| Compound | Space group | Method | Remark | Structural energy difference relative to the P21/m form [meV/atom] |
|---|---|---|---|---|
| NbW | Pm-3m | TPSS | doubtful: it includes the strain energy of another functional's geometry | 12.23 |